Calculated properties

* ordered Ga0.2Al0.8N(001) [Immm], 14.4 Å thick film: r2SCAN IP 4.74 eV
* AgCu2PSe4(100) [I-42m], 11.4 Å thick film: PBEsol E_vac − E_CBM 4.39 eV
* Ba2MgAu6Si(11-20) [R-3m], 6.7 Å thick film: HSE06 (remark: doubtful) mean density of states in a window of roughly ±0.2 eV centred on E_F 0.172 states/eV per atom
* tetragonal CeC2 [I4/mmm], (110) surface, 7.9 Å film: r2SCAN+D4 surface energy 0.93 J m⁻²
* BaCuSi [P4/nmm], H_i^0 defect, 24-atom host supercell, chemical potentials taken from the elemental phases: r2SCAN+SOC ΔE_f -0.38 eV
* IrPdSi2 [P2_1/m]: r2SCAN formation energy -0.67 eV per atom
* CdAs2 [P21/c], (010) surface, 8.0 Å film: HSE06 theoretical E_g (direct) 0.847 eV
* PdCoO2 delafossite, Rh_Pd defect, 1/7 substitution: r2SCAN+SOC mean density of states in a window of roughly ±0.4 eV centred on E_F 0.197 states/eV per atom
* CaIrGaAl(001) [C2/m], 21.3 Å thick film: r2SCAN work function Φ 3.97 eV
* Pb4STe3 [C2/m], (100) surface, 7.3 Å film: r2SCAN IP 5.19 eV
* In3Se2S2 [C2/m], (010) surface, 5.8 Å film: r2SCAN mean density of states in a window of roughly ±0.2 eV centred on E_F 0.273 states/eV per atom
* BaSr2V2O8 [R3m]: r2SCAN hole effective mass (harmonic mean over directions) 2.339 m0
* Cu8Au [Immm]: EAM (force field) B_0 113 GPa
* Mg3Y4Sn [R-3m], Pb_Mg defect (next to 3 Mg, 3 Sn and 8 Y), 1/12 substitution: MACE-MPA-0 (machine-learned potential) substitution energy -0.86 eV
* ScAu [Pm-3m]: HSEsol theoretical band-gap energy 0.00 eV; vs experimental value: band gap = 0 eV (CsCl type, a metal, no gap)
* ordered Zr0.5Ti0.5Ge0.5Si1.5 [C222_1], Zr_Si^0 defect (14-fold site), cell size N_atoms = 36: r2SCAN mean density of states in a window of roughly ±0.4 eV centred on E_F 0.393 states/eV per atom